Calculated properties

Mg3ZnO4 (Cm), V_Zn
functional: hybrid DFT (HSE06)
(-/2-) CTL above the VBM: 2.09 eV
(-/2-) CTL below the CBM: 2.23 eV

CaCu2S2 (P-3m1), Co_Cu
functional: hybrid DFT (HSE06)
(+/0) CTL above the VBM: 0.71 eV
(+/0) CTL below the CBM: 1.71 eV

epsilon-In2S3, In_i
functional: r2SCAN with HSE06 band edges
remark: further charges may be stable
(3+/2+) CTL above the VBM: 1.35 eV
(3+/2+) CTL below the CBM: 0.04 eV
(2+/+) CTL above the VBM: 1.37 eV
(2+/+) CTL below the CBM: 0.02 eV
(+/0) CTL above the VBM: 1.39 eV
(+/0) CTL below the CBM: 0.00 eV

Al17O21N3 (P1), C_N, Wyckoff position 1a (0.48, 0.24, 0.51)
functional: hybrid DFT (HSE06)
(0/-) CTL above the VBM: 2.87 eV
(0/-) CTL below the CBM: 3.00 eV

AgZn3InS5 (P1), H_i
functional: r2SCAN with HSE06 band edges
(+/-) CTL above the VBM: 1.94 eV
(+/-) CTL below the CBM: 0.47 eV

α-GeTe (R3m), Sc on Ge's site
functional: r2SCAN+rVV10 with HSE06 band edges
remark: further charges may be stable
(+/0) CTL above the VBM: 0.72 eV
(+/0) CTL below the CBM: 0.00 eV

monoclinic Ga2O3, Hf_Ga-Mg_Ga associate
functional: PBE0
(+/0) CTL above the VBM: 0.86 eV

GaAl3N4 (Cm), V_Al, Wyckoff position 2a (0.75, 0, 0.08)
functional: r2SCAN with HSE06 band edges
(2-/3-) CTL above the VBM: 3.08 eV
(2-/3-) CTL below the CBM: 1.81 eV

Sn2O(CN2) (Pccn), Si_N
functional: hybrid DFT (HSE06)
(3+/2+) CTL above the VBM: 0.87 eV
(3+/2+) CTL below the CBM: 1.13 eV

MgSn2O5 (Cmcm), Cl on O's site, site 8f at 0 0.05 0.12
functional: hybrid DFT (HSE06)
remark: further charges may be stable
(+/0) CTL above the VBM: 3.55 eV
(+/0) CTL below the CBM: 0.05 eV

Ca2B6O11 (P21/c), V_B, 4e site (0.2, 0.24, 0.31)
functional: hybrid DFT (HSE06)
remark: further charges may be stable
(-/3-) CTL above the VBM: 3.02 eV
(-/3-) CTL below the CBM: 4.50 eV

BaNb2O6 (Pbam), C on O's site, site 4h at 0.2 0.54 0.5
functional: r2SCAN with HSE06 band edges
remark: further charges may be stable
(4+/2+) CTL above the VBM: 2.51 eV
(4+/2+) CTL below the CBM: 1.57 eV
(2+/2-) CTL above the VBM: 2.90 eV
(2+/2-) CTL below the CBM: 1.18 eV

chalcopyrite CdSnAs2, As_i
functional: r2SCAN+rVV10 with HSE06 band edges
(+/0) CTL above the VBM: 0.27 eV
(+/0) CTL below the CBM: 0.00 eV

half-Heusler TiPtGe, Sb_Ge
functional: hybrid DFT (HSE06)
remark: further charges may be stable
(+/0) CTL above the VBM: 1.38 eV
(+/0) CTL below the CBM: 0.25 eV

Y2MgSe4 (Fd-3m), Y_i
functional: DD-RSH-CAM
remark: further charges may be stable
(3+/2+) CTL above the VBM: 2.04 eV
(3+/2+) CTL below the CBM: 0.62 eV
(2+/+) CTL above the VBM: 2.42 eV
(2+/+) CTL below the CBM: 0.24 eV
(+/0) CTL above the VBM: 2.63 eV
(+/0) CTL below the CBM: 0.04 eV

bixbyite In2O3, W_In-V_In associate
functional: hybrid DFT (HSE06)
remark: the host may rearrange around W_In–v_In(+3)
(3+/0) CTL above the VBM: 1.22 eV
(3+/0) CTL below the CBM: 1.38 eV